Compound & Space group & Case & Method & Proportion of states on the magnetic ions at the poorer edge of the DMFT band gap, defined as 0 if the gap is absent or set by a broad band [%] \\
\hline
Ni4PtAu & P4/mmm & double counting: fixed, kelvin: 600 & PBEsol+DMFT at 600 K with a fixed double counting & 0.0 \\